Task: estimate the mBEEF result for a freestanding sheet of monoclinic S2Se4Sn2Ti [C2/m, monoclinic] (2-layer stack).
Answer: conduction band minimum below the vacuum level 5.87 eV

Task: estimate the r²SCAN result for Ta substituting for Nb (8-fold site) in MgTiNb2O8 [C2] (1 in 4).
Answer: lattice parameter a 6.573 Å, length of lattice vector b 10.60 Å, c lattice constant 4.848 Å, average distance from the dopant site to its 8 nearest neighbors 2.131 Å and relative variation of the volume per atom -0.415 %

Q: What does SOGGA give for triclinic Zr7P4 (zirconium phosphide) [P-1, triclinic]?
A: The electronic density of states near the Fermi level (within about 0.4 eV) is 0.693 states/eV per atom.

Q: What does rev-vdW-DF2 give for Sn2GeSSe5 [Cm] (remark: doubtful: the gap is so narrow that the bands may be inverted)?
A: The hole effective mass m_h* harmonically averaged over directions is 0.864 m_e.

Q: What does PBEsol give for monoclinic As2O8SrZr [C2/m, monoclinic]?
A: The lattice parameter a is 8.486 Å, the length of lattice vector b is 5.604 Å and the c lattice constant is 7.557 Å.

Q: What does PBEsol+SOC give for a neutral antimony vacancy defect (Vac_Sb) in rhombohedral Ba3NaO6Sb [R-3c, rhombohedral] (44-site supercell)?
A: The total spin magnetic moment of the cell is 4.985 Bohr magnetons, the highest spin moment of any atom is 0.572 Bohr magnetons and the maximum absolute local orbital moment is 0.002 Bohr magnetons.

Task: estimate the PBEsol result for the (100) surface of Pt8Al [I4/mmm] (16.5 Å film).
Answer: WF 5.27 eV

Q: What does SevenNet-0 (machine-learned potential) give for the (100) surface of CsBi2F7 [Cmmm] (14.5 Å film)?
A: The surface energy γ is 0.22 J m-2.